Simulation summary

Compound	Space group	Case	Theory	Remark	Result
tetragonal PdNi<sub>2</sub>Al<sub>3</sub>	P4/mmm	(110)-oriented surface, d<sub>slab</sub> = 6.2 Å	HSE03	-	N(E) within ~0.2 eV of E<sub>F</sub> 0.379 states/eV per atom
rhombohedral Ba<sub>4</sub>Au<sub>3</sub>	R-3m	-	DFT-PBEsol	-	N(E) within ~0.2 eV of E<sub>F</sub> 0.821 states/eV per atom; VRH shear modulus G 11.93 GPa; Hill Young's modulus E<sub>H</sub> 31.47 GPa; elastic stiffness coefficient c<sub>11</sub> 45.08 GPa; elastic stiffness coefficient c<sub>12</sub> 21.01 GPa; elastic stiffness coefficient c<sub>13</sub> 21.98 GPa
TaRh2Ga	P4/mmm	-	vdW-DF2	-	N(E) within ~0.2 eV of E<sub>F</sub> 0.487 states/eV per atom; average Fermi velocity 5.977 10⁵ m/s
tetragonal Nb<sub>5</sub>Mo<sub>4</sub>Ru	P4/mmm	(110)-oriented surface, d<sub>slab</sub> = 4.5 Å	DFT (r2SCAN)	doubtful	N(E) within ~0.2 eV of E<sub>F</sub> 1.335 states/eV per atom
tetragonal LaCuNiGe<sub>2</sub>	I-4m2	(100)-oriented surface, d<sub>slab</sub> = 8.3 Å	SG4	doubtful	N(E) within ~0.2 eV of E<sub>F</sub> 0.718 states/eV per atom
Cu8Ge	I4/mmm	-	DFT (LDA)	-	N(E) within ~0.2 eV of E<sub>F</sub> 0.286 states/eV per atom
monoclinic TaMo<sub>3</sub>	C2/m	(100)-oriented surface, d<sub>slab</sub> = 6.3 Å	hybrid DFT (HSE06)	-	N(E) within ~0.2 eV of E<sub>F</sub> 0.684 states/eV per atom
trigonal HgBi<sub>2</sub>	P-3m1	(10-10)-oriented surface, d<sub>slab</sub> = 7.8 Å	DFT (r2SCAN)	doubtful	N(E) within ~0.2 eV of E<sub>F</sub> 0.476 states/eV per atom
CaLaCo4Ge4	P4/mmm	(101) surface, 7.4 Å film	DFT (r2SCAN)	-	N(E) within ~0.2 eV of E<sub>F</sub> 0.592 states/eV per atom
tetragonal Zr<sub>8</sub>Bi	I4/mmm	-	DFT-PBEsol	-	N(E) within ~0.2 eV of E<sub>F</sub> 1.062 states/eV per atom; VRH shear modulus G 32.68 GPa; Hill Young's modulus E<sub>H</sub> 88.30 GPa; elastic stiffness coefficient c<sub>11</sub> 130.9 GPa; elastic stiffness coefficient c<sub>12</sub> 78.83 GPa; elastic stiffness coefficient c<sub>13</sub> 89.65 GPa
monoclinic Nb<sub>2</sub>MoSe<sub>6</sub>	C2/m	-	HSE06+D3(BJ)	doubtful: the k-mesh, or the interpolation on it, may be too coarse	N(E) within ~0.2 eV of E<sub>F</sub> 0.196 states/eV per atom
tetragonal Mg<sub>4</sub>LaIr<sub>2</sub>	P4<sub>2</sub>/mnm	(100)-oriented surface, d<sub>slab</sub> = 8.4 Å	r2SCAN+rVV10	-	N(E) within ~0.2 eV of E<sub>F</sub> 0.359 states/eV per atom
hexagonal VCu<sub>2</sub>	P6/mmm	(10-10)-oriented surface, d<sub>slab</sub> = 17.9 Å	rev-vdW-DF2	-	N(E) within ~0.2 eV of E<sub>F</sub> 0.740 states/eV per atom
LaAu2ZnGa	I-4m2	(100) surface, 8.6 Å film	hybrid DFT (HSE06)	-	N(E) within ~0.2 eV of E<sub>F</sub> 0.518 states/eV per atom
half-Heusler ErNiSb	-	-	PBEsol+SOC	-	N(E) within ~0.2 eV of E<sub>F</sub> 2.429 states/eV per atom; largest single-site spin moment (m<sub>max</sub>) 2.493 Bohr magnetons; maximum absolute site-resolved orbital moment m<sub>orb</sub> 3.241 Bohr magnetons
tetragonal Zr<sub>2</sub>ZnIn	I4/mmm	(100)-oriented surface, d<sub>slab</sub> = 6.5 Å	DFT-PBEsol	-	N(E) within ~0.2 eV of E<sub>F</sub> 1.116 states/eV per atom
Zr<sub>2</sub>O	-	(010)-oriented film, ca. 8 Å thick, outermost zirconium exchanged for hafnium	DFT-PBEsol	-	N(E) within ~0.2 eV of E<sub>F</sub> 1.012 states/eV per atom
tetragonal Pd<sub>6</sub>ZnSi	I4/mmm	(100)-oriented surface, d<sub>slab</sub> = 8.1 Å	DFT-PBEsol	-	N(E) within ~0.2 eV of E<sub>F</sub> 0.590 states/eV per atom
Ti3FeIr2	P4/mmm	-	DFT-PBEsol	-	N(E) within ~0.2 eV of E<sub>F</sub> 0.772 states/eV per atom; VRH shear modulus G 90.24 GPa; Hill Young's modulus E<sub>H</sub> 239.8 GPa; elastic stiffness coefficient c<sub>11</sub> 411.3 GPa; elastic stiffness coefficient c<sub>12</sub> 125.4 GPa; elastic stiffness coefficient c<sub>13</sub> 171.5 GPa
MnFe3Ni2	C2/m	(001) surface, 5.2 Å film	DFT-PBEsol	-	N(E) within ~0.2 eV of E<sub>F</sub> 0.935 states/eV per atom; spin polarization around the Fermi energy -43.89 %; largest single-site spin moment (m<sub>max</sub>) 3.501 Bohr magnetons
orthorhombic LaYbO<sub>3</sub>	Pnma	(100)-oriented surface, d<sub>slab</sub> = 6.0 Å	DFT (r2SCAN)	4f levels left out	N(E) within ~0.2 eV of E<sub>F</sub> 1.673 states/eV per atom
LaYIrGa	Amm2	(010) surface, 6.2 Å film	DFT-PBEsol	-	N(E) within ~0.2 eV of E<sub>F</sub> 0.907 states/eV per atom
tetragonal Mg<sub>3</sub>Si<sub>2</sub>	P4<sub>3</sub>2<sub>1</sub>2	(100)-oriented surface, d<sub>slab</sub> = 10.4 Å	DFT (LDA)	-	N(E) within ~0.2 eV of E<sub>F</sub> 0.276 states/eV per atom
tetragonal MgY<sub>5</sub>Sc<sub>4</sub>	P4/mmm	-	DFT (r2SCAN)	-	N(E) within ~0.2 eV of E<sub>F</sub> 1.591 states/eV per atom